Computed values

o-hafnium(IV) oxide in #29, Caᵢ, at the lowest point of the migration energy curve; HSE06 (remark: depends on the cell's size; a rival form or path lies close; not checked against measurements); P_min (q = +2, EF at VBM), lowest principal value of the elastic dipole tensor Pij (P > 0 for expansion) 25.6 eV; intermediate principal double-force moment of the defect (elastic dipole, positive = expansive), charge +2, Fermi level at the top of the valence band 26.1 eV; highest elastic dipole principal value for the defect with charge +2, Fermi level at the top of the valence band (expansion positive) 33.4 eV
4H-carborundum, Al_C, lowest formation energy configuration for each q; r2SCAN (remark: the same atoms are lower as another defect; not checked against measurements); lowest eigenvalue of the elastic dipole tensor in charge state 0 (positive for lattice expansion) 18.9 eV; P2 (q = 0), elastic dipole tensor eigenvalue with P1 ≤ P2 ≤ P3 (positive for expansion) 29.2 eV; highest principal component of the elastic dipole tensor, P_max (charge state 0, positive for expansion of the host) 31.3 eV
wurtzite aluminium nitride in #186, Liᵢ, at the lowest point of the migration energy curve; r2SCAN (remark: not checked against measurements); P_min (q = +1, EF at VBM), lowest principal value of the elastic dipole tensor Pij (P > 0 for expansion) 2.6 eV; intermediate principal double-force moment of the defect (elastic dipole, positive = expansive), charge +1, Fermi level at the top of the valence band 2.6 eV; highest elastic dipole principal value for the defect with charge +1, Fermi level at the top of the valence band (expansion positive) 10.5 eV
diamond cubic Si in Fd-3m, W on Si's site, in its lowest form at each charge; HSE06; P_min (q = -1, EF at VBM), lowest principal value of the elastic dipole tensor Pij (P > 0 for expansion) 2.2 eV; intermediate principal double-force moment of the defect (elastic dipole, positive = expansive), charge -1, Fermi level at the top of the valence band 2.2 eV; highest elastic dipole principal value for the defect with charge -1, Fermi level at the top of the valence band (expansion positive) 4.5 eV
θ-aluminum(III) oxide in #12, F_O, lowest formation energy configuration for each q; HSE06 (remark: not checked against measurements); P_min (q = +1, EF at VBM), lowest principal value of the elastic dipole tensor Pij (P > 0 for expansion) 0.1 eV; intermediate principal double-force moment of the defect (elastic dipole, positive = expansive), charge +1, Fermi level at the top of the valence band 2.9 eV; highest elastic dipole principal value for the defect with charge +1, Fermi level at the top of the valence band (expansion positive) 3.4 eV